Computed values

hexagonal Y3Sc3RhSi2 (space group P-62m, hexagonal) by PBEsol -> cell length a 7.392 angstrom, c lattice constant 4.139 angstrom, ρ 4.753 g/cm^3, mean nearest-neighbor separation 2.865 angstrom
Ti3MoCuNi (space group I4/mmm) by MS-B86bl (remark: doubtful: it includes the strain energy of another functional's geometry) -> ΔE_mix vs. P4/mmm Ti3MoCu2 and P4/mmm Ti3MoNi2 4.462 meV per atom
orthorhombic Al3PAsSb (space group C222, orthorhombic) by r²SCAN -> longest Sb–X distance (X = first-shell neighbor) 2.622 angstrom
trigonal Rh2Ga2Sn (space group P-3m1, trigonal) by MS-PBEl -> mean atomic volume 17.0 Å³ per atom
tetragonal ScAu4 (space group I4/m, tetragonal) by PBEsol -> calculated energy gap 0.00 eV
rhombohedral TaV2MoO6 (space group R3, rhombohedral), at 7.5 GPa by r²SCAN (remark: doubtful) -> cell length a 5.013 angstrom, c lattice constant 14.62 angstrom, ρ 7.430 g/cm^3, mean nearest-neighbor separation 2.005 angstrom, shortest O–neighbor distance in the first coordination shell 1.951 angstrom, longest O–X distance (X = first-shell neighbor) 2.136 angstrom
rhombohedral Ga3AlAs3Bi (space group R3m, rhombohedral) by r²SCAN -> mean atomic volume 24.9 Å³ per atom
Pd2Ge (space group P4/nmm) by PET-OMat-S (machine-learned potential) -> maximum zone-centre vibrational frequency of the computational cell 265.6 1/cm
monoclinic HfZr3Al4 (space group Cm, monoclinic) by PBEsol -> Debye temperature ΘD from the average sound velocity 424.0 K
orthorhombic Ca2CuS3 (space group Immm, orthorhombic) by r2SCAN+SOC -> ΔEf -1.61 eV/atom
cubic MgRh2In (space group Fm-3m, cubic) by N12 -> mean atomic volume 15.5 Å³ per atom
Cu3Au-type Pt3In by PET-MAD-S 1.6 (machine-learned potential) (remark: without LO-TO splitting) -> highest Γ-point phonon frequency 178 1/cm